When K<sub>4</sub>BrClI<sub>2</sub> (Cm) (superlattice with 1/1 periodicity) is calculated with RPBE+D3(BJ), the average electron effective mass is 0.37 m0.
When an ultrathin sheet of BiSbTe<sub>3</sub> is calculated with DFT (LDA) (remark: doubtful: it includes the strain energy of another functional's geometry), the heat of formation is -0.1 eV/atom.
We ran DFT-PBE on Y<sub>2</sub>TaNbO<sub>8</sub> (P-4m2) (superlattice with 1/1 periodicity) and found that its volume is 15 Å³ per atom.
We ran DFT-PBEsol on wurtzite AlAs (P63mc) (remark: doubtful) and found that its ⟨d<sub>NN</sub>⟩ is 2.458 Å.
When AlBP<sub>2</sub> (P3m1) is calculated with DFT-PBEsol, the volume is 16 Å³ per atom.
We ran DFT (LDA) on Co<sub>4</sub>NiPtCu<sub>2</sub> (P2/m) (superlattice with 1/1 periodicity) (remark: doubtful: it includes the strain energy of another functional's geometry) and found that its heat of formation is 0.1 eV/atom.
When Ag3Au3InSn (P3m1) (2 + 2 superlattice) is calculated with DFT (LDA) (remark: doubtful: the average over energy may be far from the value at the Fermi level itself, and can even change the other way), the DOS near E<sub>F</sub> (about ±0.4 eV) is 0.304 states/eV per atom.
When an ultrathin sheet of WTe<sub>2</sub> (double layer, interlayer rotation 180°, Te–Te eclipsed across the interface) is calculated with hybrid DFT (HSE06), the VBM depth below vacuum is 5.0 eV.